Calculated properties

1. SiO₂ on the {0001} faces of 4H-SiC (structural model 4), regular C-C bond with added NH (charge +1; spin moment 1 μB; 0.1 Å into the 4H-SiC from the interface at the Si face (0001) of 4H-SiC; nearest its centre are C at 0.8 Å, N at 0.9 Å and H at 1.3 Å) in a stack: PBEsol on HSE06 geometries (remark: atoms' shifts narrowly missed their lab check; one small model of the interface; a bond of the stack has broken; the named bond stays whole, and another breaks) initial-state C 1s binding-energy shift caused by the defect (one atom 3.4 Å from the defect's centre) 0.50 eV, initial-state O 1s binding-energy shift caused by the defect (one atom 3.4 Å from the defect's centre) 0.40 eV, initial-state Si 2p binding-energy shift caused by the defect (one atom 3.6 Å from the defect's centre, the lower in value of 2 sorts there) 0.54 eV, initial-state Si 2p binding-energy shift caused by the defect (one atom 3.6 Å from the defect's centre, the higher in value of 2 sorts there) 0.72 eV, initial-state O 1s binding-energy shift caused by the defect (one atom 3.7 Å from the defect's centre) 0.73 eV, initial-state O 1s binding-energy shift caused by the defect (one atom 3.8 Å from the defect's centre) 0.56 eV